Pt2B (space group P63/mmc) / DFT-r2SCAN / formation energy: -0.19 eV/atom
ThZr2CTe (space group Cmcm) / DFT-r2SCAN / formation energy: -0.72 eV/atom
InSnTe3 (space group R3m) / DFT-r2SCAN / formation energy: -0.31 eV/atom
LiBTeO5 (space group P21/c) / DFT-r2SCAN / formation energy: -1.77 eV/atom
magnesium gallium selenide (space group P-3m1) / r²SCAN+rVV10 / formation energy: -0.92 eV/atom
B2AsP (space group I-42d) / HSE06+D3 / formation energy: -0.34 eV/atom
Zn7Sn(SH)8Cl8 (space group P1) / DFT-r2SCAN / formation energy: -0.79 eV/atom
Sn2GeO6 (space group P-421m) / DFT-r2SCAN / formation energy: -1.81 eV/atom